{"compound": "beta-silicon nitride", "system": "S incorporated on the N sublattice, 3-fold Si-coordinated N site, mean distance 1.73 Å, total magnetic moment 1 μB for q = 0 and 0 μB for q = -1", "method": "DFT-r2SCAN", "remark": "one charge is never the lowest (negative U); from an extrapolated curve; such barriers missed their lab check, and real ones can be far lower", "classical barrier for hole capture at charge state -1 (configuration-coordinate diagram) [eV]": 1.05}
{"compound": "Ruddlesden-Popper Ba4Zr3O10", "system": "stress-free, space group I4/mmm", "method": "r2SCAN+rVV10", "remark": "not checked against measurements", "effective co-ordination number of zirconium": 6, "Δr_max(Zr) from the ideal site [Å]": 0.05, "Δr_max(O) from the ideal site [Å]": 0.05}
{"compound": "PH3 adsorbed on α-cristobalite SiO2(101) with 2.4 OSiMe3 and 2.4 OH per nm²", "system": "coverage 0.61 per nm², intact", "method": "HSE06-D3//r2SCAN+rVV10", "remark": "not checked against measurements; one of several forms of this termination", "electronic adsorption energy ΔE_ads, exothermic negative [eV]": -0.42}
{"compound": "bare Mo(110) surface", "system": "C atom (in C10H24MoN3; bonded to N and 3 C; one of 2 alike) of reacted Mo(NtBu)2(NMe2)2 (split into C10H24MoN3 (on Mo) and C2H6N (on Mo)), adsorbed at an areal density of 0.65/nm²", "method": "r2SCAN ΔSCF on r2SCAN+rVV10 geometries", "remark": "not checked against measurements; other products may be lower", "core-level C 1s binding-energy shift (relative to C bonded to N and 3 C in gaseous Mo(NtBu)2(NMe2)2, after adding the adsorbate-free surface's work function) [eV]": -0.16, "initial-state part of the C 1s shift (relative to C bonded to N and 3 C in gaseous Mo(NtBu)2(NMe2)2, after adding the adsorbate-free surface's work function) [eV]": 1.78, "final-state (screening) part of the C 1s shift (relative to C bonded to N and 3 C in gaseous Mo(NtBu)2(NMe2)2, after adding the adsorbate-free surface's work function) [eV]": -1.94}
{"compound": "ZrCl4 adsorption on fluorinated β-Ga2O3(010) (2.9 F_t and 8.7 F_br per nm²)", "system": "intact molecule, surface coverage 0.73 nm^-2", "method": "ωB97M-V//r2SCAN+rVV10", "remark": "not checked against measurements; the surface is metastable, as it has a lower form; a bond of the surface opens", "electronic adsorption energy ΔE_ads, exothermic negative [eV]": -2.32}
{"compound": "product complex of the gas-phase oxygen transfer WO2Cl2 + CO → WOCl2 + CO2", "system": "spin-zero state", "method": "r2SCAN-D4//ωB97X-D3(BJ)", "remark": "not checked against measurements; strong spin-orbit coupling is left out", "ΔH_298 with respect to the isolated reactants [kJ mol⁻¹]": 42.6}
{"compound": "HCN* → CN* + H* on Al/Co-terminated CoAl(110)", "method": "RPBE//rev-vdW-DF2", "remark": "not checked against measurements", "reaction energy E_rxn, non-interacting separate adsorbates [eV]": -0.11}
{"compound": "monoclinic hafnia", "space_group": "P2_1/c", "system": "interstitial Ti atom, charge +3, spin 1/2, about C1 symmetry, nucleus: Ti with 6 O at 1.89 to 2.67 Å and 2 Hf at 2.57 to 2.69 Å, part of the defect and with the most spin", "method": "r2SCAN on HSE06 geometries", "Voronoi atomic spin population ρ [electrons]": 0.701}